First-principles data

When the band of the Hf-O stretch of OH bonded to Hf (the highest in wavenumber of 3 such; one mode per cell) at the reacting site after the step O-Hf(C5H5)(OH)2* + H2O → O-Hf(OH)3* + CpH (earlier: HfCp(NMe2)3 binds at O-H and loses NMe2 as HNMe2, then H2O replaces the grafted group's NMe2 with OH, releasing HNMe2 (twice)) on Q³ α-cristobalite SiO<sub>2</sub>(101) surface (4.9 SiOH nm⁻²) (in-plane cell area of 1.6 nm²) is calculated with GGA-PBEsol (remark: not checked against measurements; the product may have lower forms; less sure, as it couples to atoms that were held), the I<sub>IR</sub> per cell (E ⊥ surface) is 11 km/mol.